| Formula | Space group | Case | Theory | Remark | Result |
|---|---|---|---|---|---|
| tetragonal distrontium stannate | #138 | -0.5% strain applied along the [001] axis | PBEsol | - | E_onset (α = 10 μm⁻¹) 4.045 eV; reflectance (589 nm) 12.56 %; refractive index at 589 nm 2.098; imaginary part of the refractive index at 589 nm 0.000; refractive index at 193 nm 2.304; imaginary part of the refractive index at 193 nm 0.926 |
| tetragonal Mo2VSi2 | #127 | (001) biaxial strain, ε = +1.2% | r2SCAN | - | mean atomic volume 14.0 Å3/atom |
| monoclinic LuCrO4 | #15 | - | r2SCAN | - | magnetization M 0.17 μB per atom |
| orthorhombic distrontium copper trioxide | #71 | (100) biaxial strain, ε = -1.5% | BEEF-vdW | - | electronic density of states near the Fermi level (within about 0.2 eV) 0.127 states/eV per atom; strain-induced change in total energy 5.616 meV per atom; direction-averaged in-plane stress σip (positive for tension) -3.846 GPa |
| Cs2MoOBr5 | I4mm | - | r2SCAN | - | effective mass of electrons 1.75 m0 |
| hexagonal Zr2NiSi3 | #194 | - | SevenNet-0 (machine-learned potential) | - | mean atomic volume 14.7 Å3/atom |
| Ba2TiSTe2Se | Immm | - | PET-MAD-S 1.6 (machine-learned potential) | without LO-TO splitting | highest optical phonon frequency at Γ 225 1/cm |
| trigonal NaBaVF6 | #149 | under biaxial strain of +1% in the (0001) plane, other dimensions fixed | rSCAN | - | highest spin magnetic moment among all atomic sites 1.822 μB |
| GeSi4C5 | P3m1 | - | HSE06 | doubtful: it includes the strain energy of another functional's geometry | formation energy -0.17 eV/atom |
| monoclinic C4H9NO4Te | #7 | - | r²SCAN+D3(BJ) | - | mean atomic volume 10.3 Å3/atom |
| GaAl3BN5 | R3m | - | HSEsol | - | calculated Eg (direct) 4.582 eV |
| monoclinic TaPd7 | #12 | - | SevenNet-l3i5 (machine-learned potential) | without LO-TO splitting | highest optical phonon frequency at Γ 187 1/cm |
| ZrNbC2 | P-3m1 | - | PET-OMat-S (machine-learned potential) | - | C44 182.4 GPa; Hill-averaged Poisson ratio 0.228; polycrystalline longitudinal sound velocity 8.112 km s⁻¹; transverse acoustic velocity vT in polycrystalline form 4.818 km s⁻¹; Debye temperature ΘD from the average sound velocity 690.1 K |
| tetragonal PtTiGeSi | #99 | - | rSCAN | - | mean atomic volume 15.3 Å3/atom |
| cubic CdHfF6 | #225 | - | HSE06+BSE | - | binding energy of the lowest Q = 0 exciton 2.324 eV; E_onset (α = 10 μm⁻¹) 6.563 eV; reflectance (589 nm) 4.009 %; refractive index at 589 nm 1.501 |
| rhombohedral Rb2KAg3Bi2 | #166 | - | SCAN | - | calculated Eg (direct) 1.524 eV |
| hexagonal ScB2N3 | #176 | lattice parameters set to AlB2N3 values | GW (G₀W₀@r²SCAN) | - | calculated Eg (direct) 3.262 eV |
| InAsS | C2/m | - | LDA (VWN) | - | calculated Eg (direct) 1.228 eV |
| monoclinic BaSrTl4Te4 | #10 | - | r2SCAN | - | hole conductivity effective mass (directional harmonic mean) 0.304 m0 |
| trigonal V5Mo | #164 | - | PBEsol | - | calculated energy gap 0.00 eV |
| orthorhombic Ti3TaMn4 | #47 | - | HISS | - | electronic density of states near the Fermi level (within about 0.4 eV) 0.873 states/eV per atom |
| K3Ag3SbAs | R3m | at 6 GPa | PBEsol | - | mean atomic volume 24.1 Å3/atom |
| InGa3Te2Se2 | Cm | -3% uniaxial strain along [010], other dimensions held | HSE06+D3 | - | calculated energy gap 1.14 eV |
| FePt6Ni | P4/mmm | - | LDA | - | magnetization M 0.56 μB per atom |